We ran revTPSS on trigonal zirconium vanadium carbide Zr$_2$VC$_3$ [P-3m1, No. 164] and found that its density of states within about 0.2 eV of the Fermi level is 0.399 states/eV per atom. We ran mBEEF on orthorhombic Ti$_2$PtAl$_5$ intermetallic [Cmmm, No. 65] and found that its density of states within about 0.2 eV of the Fermi level is 0.371 states/eV per atom. We ran WC on tetragonal strontium scandium arsenide SrScAs [P4/nmm, No. 129] and found that its density of states within about 0.2 eV of the Fermi level is 0.934 states/eV per atom. We ran HSE03 on trigonal ZrMoSe$_3$Te [P3m1, No. 156] (ε$_{biax}$ = +1% in the (0001) plane, all other strains zero) and found that its density of states within about 0.2 eV of the Fermi level is 0.242 states/eV per atom. We ran OFR2 on trigonal silver lanthanum arsenide Ag$_2$LaAs$_2$ [P-3m1, No. 164] and found that its density of states within about 0.2 eV of the Fermi level is 0.602 states/eV per atom. When 2H-tantalum diselenide [P6$_3$/mmc, No. 194] (-1.6% [1-100] uniaxial strain) is calculated with r²SCAN+D3(BJ), the density of states within about 0.2 eV of the Fermi level is 0.772 states/eV per atom, the energy relative to the unstrained cell is 2.592 meV/atom and the uniaxial stress, positive in tension is -2.368 GPa. We ran vdW-DF-C09 on Zr2ZnN [R-3m] and found that its density of states within about 0.2 eV of the Fermi level is 0.575 states/eV per atom and its mean Fermi velocity is 3.495 10⁵ m/s. When trigonal germanium telluride [P3m1, No. 156] is calculated with DFT-LDA, the density of states within about 0.2 eV of the Fermi level is 0.181 states/eV per atom and the mean Fermi velocity is 7.106 10⁵ m/s. When In2AlAs3 [Cm] is calculated with rev-vdW-DF2, the density of states within about 0.2 eV of the Fermi level is 0.402 states/eV per atom. When cubic MgCu$_4$In intermetallic [F-43m, No. 216] is calculated with DFT (PBEsol), the density of states within about 0.2 eV of the Fermi level is 0.453 states/eV per atom. We ran r²SCAN+rVV10 on rhombohedral MnCo$_4$Ga$_3$ intermetallic [R-3m, No. 166] (-1.2% equibiaxial strain in (0001)) and found that its density of states within about 0.2 eV of the Fermi level is 0.522 states/eV per atom, its spin polarisation near the Fermi level is 32.00 %, its largest spin moment on one atom is 3.287 μB, its energy relative to the unstrained cell is 4.434 meV/atom and its mean in-plane stress, positive in tension is -5.175 GPa. We ran DFT-LDA on orthorhombic calcium lead antimonide Ca$_2$PbSb$_2$ [Immm, No. 71] and found that its density of states within about 0.2 eV of the Fermi level is 0.363 states/eV per atom, its shear modulus (Hill average) is 25.14 GPa, its Young's modulus (Hill average) is 64.03 GPa, its Poisson's ratio (Hill average) is 0.274, its longitudinal speed of sound in a polycrystal is 3.598 km/s and its transverse speed of sound in a polycrystal is 2.009 km/s.